First-principles data

Task: estimate the r²SCAN result for W$_{4}$TeS$_{3}$Se$_{4}$ (space group No. 6) (remark: doubtful: it includes the strain energy of another functional's geometry).
Answer: E$_{mix}$ (ref. WSSe and WTeSe, both Pm) 0.761 meV atom⁻¹

Q: What does r²SCAN give for W$_{4}$Te$_{3}$SSe$_{4}$ (space group No. 6) (remark: doubtful: it includes the strain energy of another functional's geometry)?
A: The E$_{mix}$ (ref. WSSe and WTeSe, both Pm) is -2.854 meV atom⁻¹.

Q: What does DFT-LDA give for ordered WTe$_{0.5}$S$_{0.5}$Se (space group Pm, monoclinic) (remark: doubtful: it includes the strain energy of another functional's geometry)?
A: The E$_{mix}$ (ref. WSSe and WTeSe, both Pm) is 16.67 meV atom⁻¹.